First-principles data

## near-interface Si vacancy at nitrided SiO2 on the polar faces of 4H-SiC, 3.8 Å into the 4H-SiC from interface 2, the C face, (000-1), of 4H-SiC against nitrided SiO2, at a site bonded to 4 C
r2SCAN results
remark: one site in one model; a metastable level in HSE06; the defect moves or rebonds away from this site; its rebonding leaves an atom further out short of a bond; the same calculation in HSE06 missed its lab check
transition level above valence band of 4H-SiC (+1/0): 1.77 eV